DFT results

When the reaction Sn-O + NH3 → Sn-NH2 + H-O of one molecule with one Sn-O bond in ZnSnO<sub>3</sub> glass (typical-bond average, N = 3) is calculated with r2SCAN+rVV10 (remark: barely checked against measurements; a learned potential made the glass; probably about 0.2 eV too low, to judge by coupled cluster on molecules; the search is unsure in glasses with a metal; at some sites the attacked bond doesn't fully break; a higher saddle may lie on the way; at some sites the energy may include a settling of the glass; at some sites it includes a lasting rearrangement of the glass), the reaction barrier measured from the free molecule and the empty glass is 2.31 eV.
When the reaction O-H* + AlMe3 → O-AlMe2* + CH4 (first ligand exchange) on GaN(0001), with OH on three in four of the top Ga atoms and H2O on the rest (1.05 nm² cell) is calculated with RPBE//r2SCAN+rVV10 (remark: r2SCAN+rVV10 missed its lab check on barriers; the polar slab has an unscreened field), the saddle-point energy relative to the separated reactants is 0.21 eV and the backward barrier from the adsorbed products is 2.03 eV.
When the etch step (*O)3Si(OH) + HF(g) + NH3(g) → (*O)3SiF + H2O(g) + NH3(g) (HF replacing OH, with NH3 as the proton's relay) on amorphous SiO<sub>2</sub> surface with OSiMe3 and OH coverages of 2.1 and 2.1 nm⁻², respectively (at the Si atom initially coordinated to four O atoms at 1.60, 1.61, 1.62 and 1.65 Å, breaking the 1.62 Å bond, 1.45 nm² supercell) is calculated with rev-vdW-DF2//r2SCAN+rVV10 (remark: r2SCAN+rVV10 missed its lab check on barriers; one patch of a glass that a learned potential made; one site of one small amorphous model), the relative TS energy (separated reactants = 0) is -0.41 eV and the backward barrier from the surface-bound products is 0.86 eV.
We ran ωB97M-V//r2SCAN+rVV10 on the ligand transfer F* + SiF2Cl2 → Cl* + SiF3Cl, which hands Cl to a top La atom (originally bonded to 9 F) on LaF3(0001) (1.33 nm² cell) (remark: r2SCAN+rVV10 missed its lab check on barriers; a higher saddle may lie on the way; other bonds change too; the saddle covers only a later part of the step) and found that its transition-state energy vs. reactants at infinite separation is -0.46 eV.
We ran PBE0-D3(BJ) on r2SCAN+rVV10 geometries on the reaction Ge-Ge + H2O → Ge-OH + H-Ge of one molecule with one Ge-Ge bond in GeSe glass (one 2.59 Å Ge–Ge bond selected for low transition-state and low product energies, attacked Ge with 2 Se and 1 Ge neighbours, leaving Ge with 3 Se and 1 Ge neighbours at 107°, 116° and 122° to the bond) (remark: barely checked against measurements; a learned potential made the glass; probably about 0.2 eV too low, to judge by coupled cluster on molecules; the highest of 2 saddles) and found that its reaction barrier measured from the free molecule and the empty glass is 0.45 eV and its activation energy relative to the molecule's lowest-energy state next to the bond is 0.48 eV.
When the reaction Si-N + CH3OH → Si-OCH3 + H-N of one molecule with one Si-N bond in amorphous SiBCN (hydrogen content 8 at.%, cell composition Si<sub>28</sub>B<sub>24</sub>N<sub>54</sub>C<sub>8</sub>H<sub>10</sub>) (at one 1.77 Å bond picked for a low transition state, with the attacked Si bonded to 3 N and 1 C, and the leaving N to 1 H, 1 B and 1 Si at angles of 108° and 146° to the bond) is calculated with rev-vdW-DF2 on r2SCAN+rVV10 geometries (remark: barely checked against measurements; the glass is a bond-switching model; other bonds change too; this glass's gap and easiest reactions may be those of defects; probably about 0.2 eV too low, to judge by coupled cluster on molecules), the reaction barrier measured from the free molecule and the empty glass is -0.12 eV and the activation energy relative to the molecule's lowest-energy state next to the bond is 0.24 eV.
When the reaction Si-O + H2S → Si-SH + H-O of one molecule with one Si-O bond in porous organosilicate glass (SiCOH) with two methyl groups to three Si (modelled as Si27C18O45H54) (at one 1.63 Å bond picked for a low transition state, with the attacked Si bonded to 3 O and 1 C, and the leaving O to 2 Si at an angle of 144° to the bond) is calculated with r2SCAN+rVV10 (remark: barely checked against measurements; the glass is a bond-switching model; probably about 0.2 eV too low, to judge by coupled cluster on molecules), the reaction barrier measured from the free molecule and the empty glass is 1.45 eV and the activation energy relative to the molecule's lowest-energy state next to the bond is 1.70 eV.
When the reaction W-O + NH3 → W-NH2 + H-O of one molecule with one W-O bond in amorphous WO3 (at one 1.69 Å bond picked as typical, with the attacked W bonded to 6 O, and the leaving O to 1 W) is calculated with r2SCAN+rVV10 (remark: barely checked against measurements; a learned potential made the glass; its cells are open ones, with large voids; probably about 0.2 eV too low, to judge by coupled cluster on molecules; the search is unsure in glasses with a metal; the attacked bond doesn't fully break), the reaction barrier measured from the free molecule and the empty glass is 0.87 eV.